cubic V2WRe (#225) was studied in r2SCAN, where its crystallographic density Dx equals 13.92 g/cc, its decomposition energy (negative if stable) equals 15 meV atom⁻¹, its cohesive energy (E_coh) equals 6.51 eV atom⁻¹ and its density of states at the Fermi energy equals 0.43 per eV per atom.
monoclinic InGaSnO5 (#10) was studied in r2SCAN, where its crystallographic density Dx equals 6.20 g/cc, its decomposition energy (negative if stable) equals 15 meV atom⁻¹ and its cohesive energy (E_coh) equals 4.76 eV atom⁻¹.
Within r2SCAN, monoclinic ZrNF (zirconium nitride fluoride) (#14) is found to have a crystallographic density Dx of 5.43 g/cc, a decomposition energy (negative if stable) of -100 meV atom⁻¹ and a cohesive energy (E_coh) of 6.62 eV atom⁻¹.
Within r2SCAN+rVV10, orthorhombic CaAuIn (#62) is found to have a crystallographic density Dx of 8.29 g/cc, a decomposition energy (negative if stable) of -44 meV atom⁻¹, a cohesive energy (E_coh) of 3.64 eV atom⁻¹ and a density of states at the Fermi energy of 0.38 per eV per atom.
Within r2SCAN+rVV10, chalcostibite-type copper antimony diselenide is found to have a crystallographic density Dx of 6.06 g/cc, a decomposition energy (negative if stable) of -8 meV atom⁻¹ and a cohesive energy (E_coh) of 3.33 eV atom⁻¹.
Within r2SCAN, Cs2SnP2 (Ibam) is found to have a crystallographic density Dx of 3.93 g/cc, a decomposition energy (negative if stable) of 13 meV atom⁻¹ and a cohesive energy (E_coh) of 2.79 eV atom⁻¹.
Within r2SCAN+rVV10, orthorhombic LaGaTe2 (#63) is found to have a crystallographic density Dx of 5.87 g/cc, a decomposition energy (negative if stable) of 50 meV atom⁻¹, a cohesive energy (E_coh) of 4.30 eV atom⁻¹ and a density of states at the Fermi energy of 0.08 per eV per atom.
ZrTiInN (P-3m1) was studied in HSE06, where its crystallographic density Dx equals 7.05 g/cc and its decomposition energy (negative if stable) equals 26 meV atom⁻¹.
monoclinic AgBiO2 (#11) was studied in r2SCAN, where its crystallographic density Dx equals 8.09 g/cc, its decomposition energy (negative if stable) equals 13 meV atom⁻¹ and its cohesive energy (E_coh) equals 3.56 eV atom⁻¹.
Within r2SCAN+rVV10, 2H-zinc selenide is found to have a crystallographic density Dx of 5.32 g/cc, a decomposition energy (negative if stable) of -490 meV atom⁻¹ and a cohesive energy (E_coh) of 3.00 eV atom⁻¹. As measured, it has a density of 5.26 g/cm³ (wurtzite, 300 K). As measured, ZnSe (phase not stated) has a cohesive energy of 2.71 eV per atom (four-coordinate structure).
Within r2SCAN+rVV10, rhombohedral ScGeTe3 (#148) is found to have a crystallographic density Dx of 5.33 g/cc, a decomposition energy (negative if stable) of -24 meV atom⁻¹ and a cohesive energy (E_coh) of 3.91 eV atom⁻¹.
Within r2SCAN, Ba2AgScO4 (P4/mmm) is found to have a crystallographic density Dx of 5.71 g/cc and a cohesive energy (E_coh) of 5.51 eV atom⁻¹.
Within r2SCAN, LaSb3S6 (P21/m) is found to have a crystallographic density Dx of 4.36 g/cc, a decomposition energy (negative if stable) of -1 meV atom⁻¹ and a cohesive energy (E_coh) of 3.79 eV atom⁻¹.
triclinic Hf15WO32 (#1) was studied in r2SCAN, where its crystallographic density Dx equals 10.16 g/cc, its decomposition energy (negative if stable) equals 24 meV atom⁻¹ and its cohesive energy (E_coh) equals 7.72 eV atom⁻¹.
CuAlOTe (P4/nmm) was studied in r2SCAN, where its crystallographic density Dx equals 6.15 g/cc, its decomposition energy (negative if stable) equals 462 meV atom⁻¹, its cohesive energy (E_coh) equals 4.23 eV atom⁻¹ and its density of states at the Fermi energy equals 0.23 per eV per atom.
cubic Hg12Sn (#204) was studied in r2SCAN+rVV10, where its crystallographic density Dx equals 13.01 g/cc, its cohesive energy (E_coh) equals 0.92 eV atom⁻¹ and its density of states at the Fermi energy equals 0.21 per eV per atom.